At the DFT-r2SCAN level, ZrNbAg [P4/nmm] (remark: metallic, and in good metals electrons carry most of the heat) shows a bulk over shear modulus of 2.91, a longitudinal sound speed of 4.74 km/s, a transverse sound speed of 2.30 km/s, a mean sound speed of 2.59 km/s, a Debye temperature of 288 K and a minimum lattice thermal conductivity of 0.72 W/(m K).
According to DFT-r2SCAN, Ti4CoC2 [Cmcm] (remark: metallic, and in good metals electrons carry most of the heat) has a bulk over shear modulus of 1.61, a longitudinal sound speed of 8.14 km/s, a transverse sound speed of 4.75 km/s, a mean sound speed of 5.26 km/s, a Debye temperature of 680 K and a minimum lattice thermal conductivity of 1.8 W/(m K).
At the DFT-r2SCAN level, RuNi₃La₄ [Pmm2] (remark: metallic, and in good metals electrons carry most of the heat) shows a bulk over shear modulus of 5.87, a longitudinal sound speed of 2.96 km/s, a transverse sound speed of 1.10 km/s, a mean sound speed of 1.25 km/s, a Debye temperature of 131 K and a minimum lattice thermal conductivity of 0.36 W/(m K).
According to DFT-r2SCAN, Cr₃GaMn₂Se₈ [R-3m] has a bulk over shear modulus of 2.41, a longitudinal sound speed of 4.61 km/s, a transverse sound speed of 2.38 km/s, a mean sound speed of 2.67 km/s, a Debye temperature of 284 K and a minimum lattice thermal conductivity of 0.67 W/(m K).
At the DFT-r2SCAN level, AgRh₅Mg₆ [Cmmm] (remark: metallic, and in good metals electrons carry most of the heat) shows a bulk over shear modulus of 1.97, a longitudinal sound speed of 5.29 km/s, a transverse sound speed of 2.91 km/s, a mean sound speed of 3.25 km/s, a Debye temperature of 391 K and a minimum lattice thermal conductivity of 1.0 W/(m K).
At the DFT-r2SCAN level, Sn₂Ti₄CO [P-3m1] (remark: metallic, and in good metals electrons carry most of the heat) shows a bulk over shear modulus of 1.88, a longitudinal sound speed of 6.11 km/s, a transverse sound speed of 3.41 km/s, a mean sound speed of 3.79 km/s, a Debye temperature of 460 K and a minimum lattice thermal conductivity of 1.2 W/(m K).
According to r2SCAN+U, TaFeO₄ [C2/m] has a bulk over shear modulus of 2.89, a longitudinal sound speed of 6.49 km/s, a transverse sound speed of 3.16 km/s, a mean sound speed of 3.55 km/s, a Debye temperature of 452 K and a minimum lattice thermal conductivity of 1.3 W/(m K).
According to r2SCAN+U, MoLa₃O₇ [P2₁2₁2₁] has a bulk over shear modulus of 2.01, a longitudinal sound speed of 5.57 km/s, a transverse sound speed of 3.05 km/s, a mean sound speed of 3.40 km/s, a Debye temperature of 411 K and a minimum lattice thermal conductivity of 1.1 W/(m K).
At the r2SCAN+U level, SnHfNi₂O₆ [R3] shows a bulk over shear modulus of 2.17, a longitudinal sound speed of 6.44 km/s, a transverse sound speed of 3.44 km/s, a mean sound speed of 3.85 km/s, a Debye temperature of 513 K and a minimum lattice thermal conductivity of 1.5 W/(m K).
At the DFT-r2SCAN level, Co₄ScP₂ [P4₂/mnm] (remark: metallic, and in good metals electrons carry most of the heat) shows a bulk over shear modulus of 1.84, a longitudinal sound speed of 6.92 km/s, a transverse sound speed of 3.89 km/s, a mean sound speed of 4.33 km/s, a Debye temperature of 564 K and a minimum lattice thermal conductivity of 1.6 W/(m K).
According to DFT-r2SCAN, Zn₂CdMg₂S₅ [I-4m2] has a bulk over shear modulus of 2.75, a longitudinal sound speed of 5.37 km/s, a transverse sound speed of 2.66 km/s, a mean sound speed of 2.98 km/s, a Debye temperature of 318 K and a minimum lattice thermal conductivity of 0.76 W/(m K).
At the DFT-r2SCAN level, BeCdO₂ [Pna2₁] shows a bulk over shear modulus of 2.50, a longitudinal sound speed of 6.26 km/s, a transverse sound speed of 3.20 km/s, a mean sound speed of 3.58 km/s, a Debye temperature of 487 K and a minimum lattice thermal conductivity of 1.5 W/(m K).